Formula	Symmetry	System	observed	Functional	Result
Mn3InAl5	P4/nmm	-	-	r2SCAN	net magnetic moment 0.4 μB per atom
Ti8MnCu7	No. 99	-	-	r2SCAN	density 6.38 g/cm³; energy above competing phases 50 meV/atom; cohesive energy 4.35 eV/atom; states at Fermi level 0.57 per eV per atom
Bi2RuO7	No. 63	-	-	r2SCAN+rVV10	formation energy -1.0 eV per atom
Ca4AuSb3	No. 12	-	-	r2SCAN	density 4.89 g/cm³; cohesive energy 3.49 eV/atom
Cu3PdSbSe5	No. 28	-	-	r2SCAN+rVV10	volume 21 Å³ per atom
MnFeF5	Pmma	(101) surface	-	r2SCAN+U	surface energy 0.4 J/m²
AlTiS3	No. 8	-	-	r2SCAN+rVV10	density 3.15 g/cm³; energy above competing phases 41 meV/atom; cohesive energy 5.00 eV/atom; states at Fermi level 0.32 per eV per atom
CoAl3	C2/m	-	-	r2SCAN	density 4.07 g/cm³; energy above competing phases 1 meV/atom; cohesive energy 4.24 eV/atom; states at Fermi level 0.24 per eV per atom
AuGaHfO3	Pbca	-	-	r2SCAN	formation energy -2.4 eV per atom
Ca3SnO4	No. 11	-	-	r2SCAN	formation energy -2.7 eV per atom
Hg5Ga2S8	I-4m2	-	-	r2SCAN+rVV10	volume 24 Å³ per atom
La2Mg3N4	P21/m	no spin	-	r2SCAN	calculated band gap 1.2 eV
Zn3WO6	No. 5	-	-	r2SCAN	density 6.85 g/cm³; energy above competing phases 50 meV/atom; cohesive energy 4.83 eV/atom
Ni3WO6	No. 146	-	-	r2SCAN+U	net magnetic moment 0.0 μB per atom
Ni2ZrTe3	No. 11	(10-1)-oriented surface	-	r2SCAN+rVV10	work function 4.9 eV
Mn3SiC	No. 63	double counting: fixed, bands: r2scan, kelvin: 600	-	r2SCAN+DMFT at 600 K with a fixed double counting, paramagnetic	paramagnet's gap by DMFT 0.0 eV; paramagnet's largest lasting local moment along one axis by DMFT 1.81 μB; largest instantaneous local moment along one axis by DMFT 2.52 μB
HgIn2SnAs4	No. 121	-	-	r2SCAN+rVV10	shear modulus 27 GPa; Young's modulus 70 GPa
Cs4(CN)I3	No. 8	-	-	r2SCAN	volume 41 Å³ per atom
CaSiO3	No. 15	-	CaSiO3 (wollastonite, P-1): density 2.9 g/cm³ (specific gravity)	r2SCAN	density 3.09 g/cm³; energy above competing phases 41 meV/atom; cohesive energy 6.29 eV/atom
Hf2TiN4	R-3m	-	-	r2SCAN	formation energy -1.6 eV per atom
Y2MnFeCo2Si4	No. 115	-	-	r2SCAN	density 5.77 g/cm³; energy above competing phases 2 meV/atom; cohesive energy 5.11 eV/atom; states at Fermi level 0.38 per eV per atom
Mn3SiB	No. 187	(10-13)-oriented surface	-	r2SCAN	surface energy 1.9 J/m²
NbVO5	No. 12	-	-	r2SCAN	bulk modulus 108 GPa
YAlAs2	No. 140	-	-	r2SCAN+rVV10	density 5.33 g/cm³; energy above competing phases 242 meV/atom; cohesive energy 4.53 eV/atom; states at Fermi level 0.15 per eV per atom